Within DFT-PBEsol, orthorhombic Au₅Cr₂Si (Pbam) (remark: not the ground state) is found to have a formation enthalpy of 0.10 eV atom⁻¹.

tetragonal Fe₄GaNi₂Sn (P4̄m2) was studied in MS-B86bl (remark: doubtful: it includes the strain energy of another functional's geometry), where its formation enthalpy equals -0.17 eV atom⁻¹.

tetragonal Co₂Nb₅TaW₄ (I4mm) (using the TaNb₅W₄Mo₂ cell parameters) was studied in DFT-PBEsol, where its DOS near EF (about ±0.4 eV) equals 0.863 states/eV per atom, its spin polarization around the Fermi energy equals 12.19 % and its highest spin magnetic moment among all atomic sites equals 1.163 μB.

Within PET-OMat-S (machine-learned potential), trigonal BeHg₅Te₆ (P3m1) is found to have a cell volume per atom of 34.5 Å³/atom.

BaAu4Sn (F-43m) was studied in hybrid DFT (HSE06), where its theoretical bandgap equals 0.00 eV.

Within HSE06+D3, rhombohedral BrH₂La (R3̄m) (shear strain of +1.5% between the [112̄0] and [0001] directions) is found to have an average distance from each atom to its closest neighbor of 2.523 Å, a shortest H–X distance (X in the first shell) of 2.334 Å and a longest H–X distance (X = first-shell neighbor) of 2.692 Å.

orthorhombic Fe₂Ni₉Pt (Cmmm) (+3% uniaxial deformation along [001]) was studied in DFT-PBEsol, where its a-axis lattice constant equals 4.951 Å, its b-axis lattice constant equals 14.84 Å, its unit-cell parameter c equals 3.613 Å, its calculated density equals 10.45 g/cm3, its average distance from each atom to its closest neighbor equals 2.426 Å and its shortest Pt–X distance (X in the first shell) equals 2.476 Å.

Within DFT-PBEsol, monoclinic Ir₃Mn₂Mo (C2/m) (remark: not the ground state) is found to have a net magnetization of 0.42 Bohr magnetons per atom.